First-principles data

According to r²SCAN, a regular Si-Si bond near the SiO2/Si(001) interface (model 3) (1.6 Å into the Si from interface 1, total charge 0, reaction: Si-Si + H2S → Si-SH + H-Si) (remark: one path at one site in one model; an end point may not be fully relaxed; the products have a lower arrangement; not checked against measurements) has a total-energy change from initial to final state of 1.06 eV.
At the r2SCAN+rVV10 level, V_O near the SiO2/Si0.5Ge0.5(001) interface, Si0.5Ge0.5 strained to Si (2.0 Å into the amorphous SiO2 from interface 1, total charge 0, reaction: Si-Si + HF → Si-F + H-Si) (remark: one path at one site in one model; an end point may not be fully relaxed; the path dips below its end; the products have a lower arrangement; not checked against measurements) shows a total-energy change from initial to final state of -0.58 eV.
At the HISS level, an As dangling bond (backed by one Al, one Ga and one In) near the interface of Al2O3 on As-terminated In0.5Ga0.5As(001) (1.0 Å into the In0.5Ga0.5As from interface 2, the lower As-terminated (001) face of In0.5Ga0.5As against Al2O3, total charge 0, reaction: As• + H2S → As-SH + H) (remark: one path at one site in one model; the released atom ends up bonded, not free; an end point may not be fully relaxed; the end is hardly a minimum; the path dips below its start; not checked against measurements) shows a total-energy change from initial to final state of -0.13 eV.
At the HSE06 level, vacant O site near the boundary between non-crystalline Al2O3 and non-crystalline SiO2 (6.1 Å into the amorphous SiO2 from interface 1, total charge 0, reaction: among the atoms of Si-Si + a free H atom, a step that forms Si-H) (remark: one path at one site in one model; not checked against measurements) shows a total-energy change from initial to final state of -3.38 eV.